Formula & Symmetry & System & Method & Remark & Result \\
\hline
PF2* → PF* + F* on Co/Si-terminated CoSi(100) & - & - & RPBE//rev-vdW-DF2 & - & activation barrier from the adsorbed reactant 0.39 eV \\
the reaction CHCHCH* → C2H2* + CH* on Ni/Si-terminated NiSi(111) precovered with 13.0 Si per nm² & - & 1.16 nm² cell & RPBE//rev-vdW-DF2 & - & activation barrier from the adsorbed reactant 1.81 eV; reverse activation barrier from the separately adsorbed products 1.35 eV; energy of the transition state less that on the clean surface, both relative to the gas 0.38 eV \\
vanadium on W's site beside a vacancy of S in free-standing monolayer 2H-WS2 & - & - & rev-vdW-DF2 & not checked against measurements & binding energy (positive if they attract) (between neutral defects) 0.05 eV \\
non-crystalline InGaZnO4 & - & In atom (bonded to 5 O and 1 H; to 6 O without the defect; 2.07 Å from the defect) at an O vacancy holding one H (charge +1; as H on metal; the missing O was bonded to 1 In and 3 Zn; nearest metals Zn at 1.8 Å, Zn at 2.0 Å, In at 2.2 Å, Zn at 2.6 Å and Ga at 3.3 Å) & DFT (r2SCAN) & such values missed their lab check, which had only other elements; a learned potential made the glass & quadrupole coupling C_Q of ¹¹⁵In 174 MHz; field-gradient asymmetry η 0.44 \\
gaseous Zn(hmds) & - & name: (bis(trimethylsilyl)amido)zinc & ωB97M-V//ωB97X-D3(BJ) & not checked against measurements & adiabatic electron affinity 1.80 eV \\
the reaction CCHCHC(CH)CHC* → CCHCHCCHC* + CH* on Ru(0001) & - & - & harmonic transition-state theory on rev-vdW-DF2 & this method missed its lab check on barriers & log10 of the forward rate constant in s⁻¹ (200 °C) 7.0; log10 of the forward rate constant in s⁻¹ (300 °C) 8.1; log10 of the forward rate constant in s⁻¹ (400 °C) 9.0; log10 of the backward rate constant in s⁻¹ (300 °C, per site at unit coverages) 3.5 \\
NiAl & Pm-3m, #221 & Fe atom occupying a Ni lattice site (Fe_{Ni}) & DFT (r2SCAN) & not checked against measurements & solution energy (against bulk Fe and bulk Ni) 0.90 eV \\
Al-terminated L12 Al3Sc(100) under a thin melt-quenched TiN layer & - & 43 atoms/nm² layer, averaged over 2 samples, 134 Å² surface cell & DFT (r2SCAN) & a learned potential made the layer & mean Al-N bond length between added atoms and the substrate 1.97 Å; mean Al-Ti bond length between added atoms and the substrate 2.88 Å; mean Sc-N bond length between added atoms and the substrate 2.21 Å \\
Mo & Im-3m, #229 & under uniaxial strain perpendicular to (100), in-plane lattice parameters fixed & DFT (r2SCAN) & past the first instability in r2SCAN & distance between the Mo-Mo neighbours that the load stretches most (at 30% tensile strain) 4.097 Å; distance between the Mo-Mo neighbours that the load stretches most (at 33% tensile strain) 4.191 Å \\
gaseous Al(C2H5)2(EtCp) & - & 10 Pa in 100 Pa of N2 & unimolecular rate theory on ωB97M(2)//PBE0-D3(BJ) & the same calculation in ωB97M-V missed its lab check on main-group rates & log10 of the total one-step unimolecular decomposition rate in s⁻¹ (100 °C) -10.8; log10 of the total one-step unimolecular decomposition rate in s⁻¹ (200 °C) -5.7; log10 of the total one-step unimolecular decomposition rate in s⁻¹ (300 °C) -2.4; log10 of the total one-step unimolecular decomposition rate in s⁻¹ (400 °C) 0.0; temperature at which the total one-step unimolecular decomposition rate reaches 0.01 s⁻¹ 315 °C \\
isolated slab with 16 metal-atom layers built from bulk P42/nmc Hf0.5Zr0.5O2 in the (112) orientation & - & pristine surface, alternating planes of hafnium and zirconium, indexed using lattice parameters 3.6, 3.6 and 5.2 Å & r2SCAN+rVV10 & not checked against measurements; it may have no barrier to the lower form; only metastable & mean bond length in cation layer 7 (counted from the surface, mean of both faces) 2.152 Å; mean bond length in cation layer 8 (counted from the surface, mean of both faces) 2.149 Å \\
hydrogen-terminated diamond (111) surface with one H on each surface C & - & band of the bend of CH bonded to three C (mixed with the umbrella of CH3 bonded to Si; 7 modes per cell) at the reacting site after the step C-H* + SiMe3(NMe2) → C-SiMe3* + HNMe2, computational cell 0.9 nm² in area & r2SCAN+rVV10 & the product may have lower forms & harmonic wavenumber of the band's lowest mode 1261 cm-1; harmonic wavenumber of the band's highest mode 1280 cm-1; harmonic wavenumber (as seen by a field normal to the surface) 1275 cm-1; harmonic wavenumber (as seen by a field parallel to the surface) 1268 cm-1 \\
bare (100) face of TiN & - & reaction [C4H9S]* + Mo(PhEt)2 → [C4H9S]Mo(PhEt)* + PhEt (Mo(PhEt)2 = bis(ethylbenzene)molybdenum) at a full inhibitor layer of butanethiol (bound by BuSH → C4H9S* + ½ H2; 5.6 per nm²), less one molecule per cell,, 1.78 nm² of surface per supercell & optB88-vdW//r2SCAN+rVV10 & not checked against measurements; a product has no bond to the surface, and might desorb; a structure isn't fully relaxed; the reference layer relaxed to a lower form & reaction energy (from the separated reactants to the separated products) 1.33 eV \\
gaseous AlH3(py)⁺ & - & doublet, cation of: trihydrido(pyridine)aluminium & ωB97X-D3(BJ) & - & Hirshfeld charge on the Al atom 0.57 e; least positive Hirshfeld charge on one lone H on the central Al -0.11 e; most positive Hirshfeld charge on one lone H on the central Al 0.00 e; Hirshfeld charge on the pyridine ligand 0.54 e; Hirshfeld spin population on the Al atom 0.32; lowest Hirshfeld spin population on one lone H on the central Al 0.00 \\
HfSiO4 & I41/amd & Si on Hf's site, in its lowest form at each charge & hybrid DFT (HSE06) & the supercell may bias an open shell's anisotropy; not checked against measurements & change in formation energy at a hydrostatic volume change of -1.5% (charge -1, Fermi level at the valence band top) 38 meV; change in formation energy at a hydrostatic volume change of +1.5% (charge -1, Fermi level at the valence band top) -78 meV; change in formation energy at -1% strain under uniaxial stress along [100] in the most favourable orientation (charge -1, Fermi level at the valence band top) -40 meV; change in formation energy at +1% strain under uniaxial stress along [100] in the most favourable orientation (charge -1, Fermi level at the valence band top) -51 meV \\
chlorine-terminated Si(001)-2×1 surface, in-plane strain −1.5% (positive = tensile) & - & reaction H(g) + Cl* → HCl(g) (abstraction by a radical) at a surface Si atom, slab model with a 2.29 nm² lateral cell & r2SCAN+rVV10 & not checked against measurements & adsorption energy before reaction (negative if bound) -0.05 eV; reaction energy (from the separated reactants to the separated products) -0.38 eV; reaction energy (from the separated reactants to the adsorbed products, before desorption) -0.59 eV; desorption energy of the gaseous product 0.22 eV \\
SiHF2 adsorbed on the Co/Si-terminated CoSi2(110) surface & - & - & r2SCAN+rVV10//rev-vdW-DF2 & the same calculation in rev-vdW-DF2 missed its lab check & formation energy (against HF(g), SiH4(g) and H2(g)) -3.73 eV \\
unsupported 4-cation-layer slab model of the rutile (P42/mnm) TiO2 (110) surface & - & pristine surface & r2SCAN+rVV10 & not checked against measurements & surface energy (mean of both faces) 0.83 J/m²; magnitude of the difference between its faces' vacuum levels 0.00 eV \\
aqueous [Zr(CO3)(OH)2(H2O)3] & - & pentagonal bipyramidal, singlet, ligand bound by 2 O; ligand, in any protonation state: carbonate & ωB97M-V/SMD//B3LYP-D4 with 12 explicit outer waters & - & total intrinsic atomic orbital charge on the outer waters 0.23 e \\
amorphous In-Ga-Zn-O (In:Ga:Zn = 3:2:1) & - & O atom (bonded to 3 In and 1 Zn at 1.93 to 2.27 Å), defect-free quenched configuration #2 & LAK on r2SCAN geometries & such values missed their lab check; a learned potential made the glass & quadrupole coupling C_Q of ¹⁷O -1.58 MHz \\
LiIrIn2 & Fm-3m, #225 & r2SCAN-optimized geometry & LAK + Boltzmann transport with a constant mean free path & not checked against measurements & transverse orbital magnetoresistance Δρ/ρ (averaged over three axes, with field times mean free path at 100 T nm) 0.36 %; transverse orbital magnetoresistance Δρ/ρ (averaged over three axes, with field times mean free path at 1000 T nm) 15 %; longitudinal orbital magnetoresistance Δρ/ρ (averaged over three axes, with field times mean free path at 100 T nm) 0.30 %; longitudinal orbital magnetoresistance Δρ/ρ (averaged over three axes, with field times mean free path at 1000 T nm) 11 % \\
gaseous BiBr & - & name: bismuth monobromide & ωB97M-V without VV10//ωB97X-D3(BJ) & - & dipole moment 2.76 D \\
aqueous [Ru(C3H4N2)(OH)(H2O)4]⁺ & - & octahedral, singlet, ligand bound by 1 ring N, protonated at ring N; ligand, in any protonation state: pyrazole & B3LYP-D4/C-PCM with no outer waters & - & O-H bond length of the most positive H 0.972 Å; zero-point energy 489.1 kJ/mol; coordination number of Ru 6 \\
clean TiN(100) versus amorphous Al2O3 with a surface OH density of 7.2 per nm² & - & initial uptake of bis(cyclopentadienyl)dihydridomolybdenum with no inhibitor, precursor pressure at the surface 10 Pa & transition-state theory on rev-vdW-DF2//r2SCAN+rVV10 (no better than guessing on published processes) & this method missed its lab check on sticking probabilities; first steps on ideal surfaces, not a film's selectivity; one patch of a glass that a learned potential made; the limits are for a further step that takes 1 s or no time; the slab has a lower form; this approach missed its lab check on selectivity; uptake on TiN(100) may be too high & lower limit of log10 of the uptake rate on TiN(100) over that on Al2O3 (350 °C) 7.6; upper limit of log10 of the uptake rate on TiN(100) over that on Al2O3 (350 °C) 9.8 \\